Computed values

Crystal; Theory; Result
PtSe2/WS2 vdW heterojunction; r²SCAN+rVV10 with HSE06 band edges; CBO (PtSe2 − WS2) -0.310 eV
MgAl2S4/MoTe2 vdW heterojunction; r²SCAN+rVV10 with HSE06 band edges; CBO (MgAl2S4 − MoTe2) 0.716 eV